DFT results

* Cr2SbO6 [P4_2/mnm], (100) face: r²SCAN surface energy σ 1.48 J/m2
* Sn2NaAs3 [Cmc2_1]: r2SCANh theoretical band gap 1.12 eV
* Cu2HgIn2S5 [Cm]: HSE06 net magnetization 0.00 μB per atom
* In2CdCsAs3 [P4_2/mmc]: r²SCAN net magnetization 0.00 μB per atom
* MgNb3O6 [P6322]: r²SCAN formation energy from the elements -2.71 eV/atom
* CuZn3AlSe2S3 [C222]: HSE06 theoretical direct gap Eg^dir 2.59 eV, density 4.35 g/cm3, signed distance to the hull of all other phases (positive above) 15 meV per atom
* BeCdTe2 [Pna2_1], (100) face: r2SCAN+rVV10 surface energy σ 0.41 J/m2
* WInO4F [C2/c]: r²SCAN formation energy from the elements -2.29 eV/atom
* OsSc2Si2 [P4/mbm]: r²SCAN density 6.80 g/cm3, signed distance to the hull of all other phases (positive above) 29 meV per atom, E_coh 5.96 eV/atom, density of states at the Fermi energy 0.50 per eV per atom
* ScCuBaSe3 [Cmcm]: the study of doping limits (r2SCAN, against HSE06's band edges) p-type Fermi level limit above Ev -0.62 eV, n-type doping limit (E_CBM − EF) 0.40 eV
* AlNi5Si [P4/mmm], (211) face: r²SCAN surface energy σ 2.28 J/m2
* Hf5Ge3 [P63/mcm]: r²SCAN rigidity modulus 82 GPa, Young's modulus of elasticity 206 GPa